DFT results

Q: What does DD-PBE0 on HSE06 geometries give for palladium incorporated on the silicon sublattice in 4H-SiC (4H polytype, charge -2, spin 1, on the hexagonal site of Si, about C3v symmetry, nucleus: Si with 4 C at 1.81 to 1.91 Å, 3.1 Å from the atom with the most spin, mean of 3 alike) (remark: the ground state is unsure; the isotropic part lacks core polarization)?
A: The ²⁹Si isotropic hyperfine coupling constant is 5.59 MHz and the ²⁹Si dipolar hyperfine coupling T (A∥ = a_iso + 2T) is -0.37 MHz.